Simulation summary

r2SCAN shifted to the HSE06 gap predicts that monoclinic FrAl5S8 [#12] has a long-wavelength refractive index of 2.39, a high-frequency dielectric constant ε_∞ of 5.72, an index of refraction at 589 nm of 2.49, a long-wavelength Δn of 0.037, a double refraction for 589 nm light of 0.047 and a V-number of 19. r2SCAN shifted to the HSE06 gap predicts that trigonal TlGeIO6 [#149] has a long-wavelength refractive index of 1.91, a high-frequency dielectric constant ε_∞ of 3.64, an index of refraction at 589 nm of 1.96, a long-wavelength Δn of 0.004, a double refraction for 589 nm light of 0.022 and a V-number of 22. r2SCAN+rVV10 shifted to the HSE06 gap gives monoclinic C16H16 [#14] a long-wavelength refractive index of 1.85, a high-frequency dielectric constant ε_∞ of 3.43, an index of refraction at 589 nm of 1.93, a long-wavelength Δn of 0.404, a double refraction for 589 nm light of 0.485 and a V-number of 14. r2SCAN+rVV10 shifted to the HSE06 gap gives K3Na2AuP2 [P63/mmc] a long-wavelength refractive index of 2.45, a high-frequency dielectric constant ε_∞ of 5.99, an index of refraction at 589 nm of 3.03, a long-wavelength Δn of 0.527, a double refraction for 589 nm light of 1.102 and a direct absorption onset at α = 1 μm⁻¹ of 1.69 eV. r2SCAN shifted to the HSE06 gap predicts that monoclinic RbBiCr4O14 [#14] has a long-wavelength refractive index of 2.15, a high-frequency dielectric constant ε_∞ of 4.61, an index of refraction at 589 nm of 2.27, a long-wavelength Δn of 0.039, a double refraction for 589 nm light of 0.035 and a V-number of 12. r2SCAN+U shifted to the HSE06 gap predicts that tetragonal Rb2CoNpO6 [#139] has a long-wavelength refractive index of 2.26, a high-frequency dielectric constant ε_∞ of 5.13, an index of refraction at 589 nm of 2.50, a long-wavelength Δn of 0.455, a double refraction for 589 nm light of 0.704 and a direct absorption onset at α = 1 μm⁻¹ of 2.76 eV. r2SCAN+rVV10 shifted to the HSE06 gap predicts that orthorhombic Rb3Sn2Br4Cl3 [#44] has a long-wavelength refractive index of 2.00, a high-frequency dielectric constant ε_∞ of 4.00, an index of refraction at 589 nm of 2.28, a long-wavelength Δn of 0.077, a double refraction for 589 nm light of 0.320 and a direct absorption onset at α = 1 μm⁻¹ of 2.20 eV. r2SCAN shifted to the HSE06 gap gives orthorhombic BaNb2O4 [#57] a long-wavelength refractive index of 2.79, a high-frequency dielectric constant ε_∞ of 7.77, an index of refraction at 589 nm of 2.97, a long-wavelength Δn of 0.687, a double refraction for 589 nm light of 1.098 and a direct absorption onset at α = 1 μm⁻¹ of 1.59 eV.